Task: estimate the r2SCAN result for Hf interstitial at the perfect 60° dislocation in Si (silicon) in Fd-3m, no. 227 (Burgers vector 1/2⟨110⟩, line along ⟨110⟩, glide plane (111), core structure: glide set, with a 5/7 ring and its core atoms paired along the line, one defect per 15.4 Å of line).
Answer: distance from Hf to its nearest atom (in the bulk, charge +1) 2.51 Å, Löwdin charge of Hf (in the bulk, charge +1) 0.06 e and Hirshfeld moment of Hf (in the bulk, charge +1) 0.80 μB